Calculated properties

| Compound | Case | Functional | Remark | Stable charge from the valence band maximum to the conduction band minimum of InAs [e] |
|---|---|---|---|---|
| missing O atom with added F near the Al2O3-on-In-terminated-InAs(001) interface | 0.4 Å into the amorphous Al2O3 from interface 1, the upper cation-terminated (001) face of InAs against Al2O3 | DFT-HSE06 | one site in one model; shallow levels aren't counted; includes a wider rearrangement of the stack | 1 |
| interstitial H near the HfO2–InAs(001) interface (In-terminated InAs) | 7.1 Å into the InAs from interface 2, the lower cation-terminated (001) face of InAs against HfO2, bonded to 1 As at charge +1, bonded to 1 In at charge -1 | HISS | one site in one model; shallow levels aren't counted; its depth differs with its charge | 1 |